When AsTeO4Br [P21/m] is calculated with PET-MAD, harmonic, on a structure that the potential relaxed and DFT didn't, the MLIP-predicted lowest ω_opt(Γ) (< 0 if imaginary) is 31 cm-1, the ω_max(Γ) (MLIP, no LO-TO splitting) is 925 cm-1, the MLIP-predicted frequency of the softest cell-doubling mode (negative for an unstable mode) is -69 cm-1, the wavenumber of the largest imaginary mode from a machine-learned force field (written as negative, 0 if absent) is -69 cm-1 and the phonon ω_max (MLIP) is 955 cm-1.
We ran r2SCAN on ThCoC [P42/mmc] and found that its enthalpy of formation is -0.31 eV atom⁻¹.
We ran r2SCAN on K3TlTi2Nb2Te8 [P-3m1] and found that its K_0 is 42 GPa.
When HfTa2O7 [P212121] is calculated with r2SCAN+rVV10, the average volume per atom is 10.0 Å^3/atom.
When Y2TaTe5 [P-1] is calculated with r2SCAN+rVV10, the ρ is 6.63 g/cm3, the energy relative to the most stable decomposition products is 70 meV/atom, the cohesion energy is 4.84 eV atom⁻¹ and the DOS(E_F) is 0.26 per eV per atom.
When Sc2V6Ru16ZnGe3Sb4 [R-3m] (double counting: fixed, bands: r2scan, kelvin: 600) is calculated with r2SCAN+DMFT at 600 K with a fixed double counting, paramagnetic, the charge gap of the paramagnetic DMFT solution is 0.0 eV, the maximum persistent local magnetic moment along one axis in the paramagnetic state (DMFT) is 0.80 μB and the maximum root-mean-square z component of the instantaneous local moment in DMFT is 1.91 μB.
We ran r2SCAN on MgZr2CN2 [R3m] and found that its magnetic moment is 0.00 Bohr magnetons per atom.
When CoTeO4 [I41md] is calculated with r2SCAN+U, the K_0 is 172 GPa.